We ran GGA-PBE on a (001)-oriented surface of tin fluoride (SnF2) (P41212) (10.7 Å thick film) and found that its surface formation energy is 0.13 J m-2.
We ran PBE+D3(BJ) on a sheet of monoclinic As2Se3 (P21/c) (2 layers) and found that its cleaving energy is 0.46 J m-2.
When germanium-site antimony (Sb_{Ge}) in beta-Ge3N4 (P63/m) (on 1 of 12 sublattice sites) is calculated with LDA, the computed maximum gap around the Fermi energy is 1.241 eV and the computed energy separation between the highest filled and lowest empty states is 0.000 eV.
We ran LDA+U on nickel oxide (NiO) (Fm-3m) (remark: not the ground state) and found that its magnetic moment is 1.00 μB per atom.